1. VO (vanadium(II) oxide) in Pbcm: the RPA on the spins' coupling (on r²SCAN+U's orbitals) RPA energy gain of ferromagnetic over antiparallel alignment -482 meV per magnetic atom
2. Ba2VO4 in I4/mmm: the RPA on the spins' coupling (on r²SCAN+U's orbitals) RPA energy gain of ferromagnetic over antiparallel alignment -48 meV per magnetic atom, RPA cation–anion–cation exchange constant -12.0 meV
3. Fe14(BF4)3F39 in R3: the RPA on the spins' coupling (on r²SCAN+U's orbitals) RPA energy gain of ferromagnetic over antiparallel alignment -88 meV per magnetic atom
4. Cs2NiFeO4 in P-1: the RPA on the spins' coupling (on r²SCAN+U's orbitals) RPA energy gain of ferromagnetic over antiparallel alignment -369 meV per magnetic atom
5. wurtzite manganous oxide in P6_3mc, u: 7.0: the RPA on the spins' coupling (on r²SCAN+U's orbitals) RPA energy gain of ferromagnetic over antiparallel alignment -123 meV per magnetic atom, RPA cation–anion–cation exchange constant -15.4 meV
6. LaMnAsTe in Pmmn: the RPA on the spins' coupling (on r²SCAN+U's orbitals) RPA energy gain of ferromagnetic over antiparallel alignment -248 meV per magnetic atom
7. RbLiMnTe2 in I-4m2: the RPA on the spins' coupling (on r²SCAN+U's orbitals) RPA energy gain of ferromagnetic over antiparallel alignment -42 meV per magnetic atom, RPA cation–anion–cation exchange constant -10.4 meV
8. Fe(BF4)F in C2/c: the RPA on the spins' coupling (on r²SCAN+U's orbitals) RPA energy gain of ferromagnetic over antiparallel alignment -13 meV per magnetic atom, RPA cation–anion–cation exchange constant -6.7 meV
9. Mn(N2H4)(SO4) in Pccn: the RPA on the spins' coupling (on r²SCAN+U's orbitals) (remark: too small to rank the orders) RPA energy gain of ferromagnetic over antiparallel alignment -3 meV per magnetic atom
10. FePS3 (iron thiophosphate) in C2/m: the RPA on the spins' coupling (on r²SCAN+U's orbitals) RPA energy gain of ferromagnetic over antiparallel alignment -14 meV per magnetic atom
11. NiAs-type vanadium monotelluride: the RPA on the spins' coupling (on r²SCAN+U's orbitals) RPA energy gain of ferromagnetic over antiparallel alignment -194 meV per magnetic atom
12. Cs3CoFe3O8 in P1: the RPA on the spins' coupling (on r²SCAN+U's orbitals) RPA energy gain of ferromagnetic over antiparallel alignment -494 meV per magnetic atom
13. La2CuFeO6 in P2_1/c: the RPA on the spins' coupling (on r²SCAN+U's orbitals) RPA energy gain of ferromagnetic over antiparallel alignment -442 meV per magnetic atom, RPA cation–anion–cation exchange constant -73.6 meV
14. InCr2W2O3F9 in R32: the RPA on the spins' coupling (on r²SCAN+U's orbitals) RPA energy gain of ferromagnetic over antiparallel alignment -37 meV per magnetic atom
15. MgVO2 in Fd-3m: the RPA on the spins' coupling (on r²SCAN+U's orbitals) RPA energy gain of ferromagnetic over antiparallel alignment -215 meV per magnetic atom
16. Ni6O5(OH)2 in R-3m: the RPA on the spins' coupling (on r²SCAN+U's orbitals) RPA energy gain of ferromagnetic over antiparallel alignment -93 meV per magnetic atom
17. MnSiO3 in R-3: the RPA on the spins' coupling (on r²SCAN+U's orbitals) RPA energy gain of ferromagnetic over antiparallel alignment -65 meV per magnetic atom
18. LiAlMo4O8 in Pmc21: the RPA on the spins' coupling (on r²SCAN+U's orbitals) RPA energy gain of ferromagnetic over antiparallel alignment -160 meV per magnetic atom
19. Fe2O2(OH)2·H2O in P2_1: the RPA on the spins' coupling (on r²SCAN+U's orbitals) RPA energy gain of ferromagnetic over antiparallel alignment -155 meV per magnetic atom
20. CoF3 (cobaltic fluoride) in C2/c: the RPA on the spins' coupling (on r²SCAN+U's orbitals) RPA energy gain of ferromagnetic over antiparallel alignment -103 meV per magnetic atom, RPA cation–anion–cation exchange constant -17.1 meV
21. Ba2MnO3 in C2/c: the RPA on the spins' coupling (on r²SCAN+U's orbitals) RPA energy gain of ferromagnetic over antiparallel alignment -97 meV per magnetic atom
22. Cu(C10H10N4)(NO3)2 in P-1: the RPA on the spins' coupling (on r²SCAN+U's orbitals) (remark: too small to rank the orders) RPA energy gain of ferromagnetic over antiparallel alignment 0.0 meV per magnetic atom
23. CuFeO3 in R-3: the RPA on the spins' coupling (on r²SCAN+U's orbitals) RPA energy gain of ferromagnetic over antiparallel alignment -263 meV per magnetic atom
24. LiV4OF15 in Amm2: the RPA on the spins' coupling (on r²SCAN+U's orbitals) RPA energy gain of ferromagnetic over antiparallel alignment -48 meV per magnetic atom